Relaxed structures from a DFT study of the aqueous cleavage of the Si-N bond of Si(NH2)2F-NHSiH3 (a cluster model of silicon nitride) by acid hydrolysis with H3O⁺; 3 further explicit waters

They can include metastable forms and fragments. Learned potentials proposed many of the starting structures.

An intermediate (1 F, 17 H, 3 N, 4 O and 2 Si atoms, charge +1, singlet), relaxed in B3LYP-D4 in a continuum of water:
27
pbc="F F F"
N -1.922 -0.697 -0.015
Si -0.41 -0.965 -0.791
N -1.284 -1.179 -2.515
F 0.184 -2.487 -0.988
N 0.531 -0.925 0.936
Si 2.257 -1.486 0.97
O 0.482 0.241 -1.447
O 0.252 1.85 1.903
O 2.159 1.783 -0.013
O -2.095 2.13 0.551
H -2.794 -0.899 -0.502
H -2.039 -0.884 0.98
H -0.595 -1.323 -3.26
H -1.923 -1.981 -2.55
H 0.451 0.027 1.346
H 2.943 -0.743 2.047
H 2.216 -2.931 1.264
H 2.868 -1.217 -0.343
H 0.007 -1.523 1.587
H 1.109 0.801 -0.92
H -2.087 1.189 0.247
H -1.829 -0.353 -2.785
H 0.23 2.216 2.799
H 2.344 2.619 -0.467
H 1.557 2.012 0.736
H -1.993 2.657 -0.256
H -0.62 2.067 1.485
